When Mo(N(CH3)2)4 adsorbed on Mo(110) precovered with 11.4 O per nm² (1.75 nm² cell) is calculated with rev-vdW-DF2 (remark: includes a transfer of charge that depends on the cell, and is probably overstated; an adsorbed state may be short-lived; it may split as it lands; the layer has a lower arrangement that the search missed), the longest Mo-N bond length within the adsorbate is 1.95 Å and the C-N bond length within the adsorbate is 1.46 Å. We ran ωB97X-D3(BJ) on gaseous AsH2(tBu)⁺ (doublet, cation of: (tert-butyl)arsine) and found that its zero-point energy is 3.743 eV.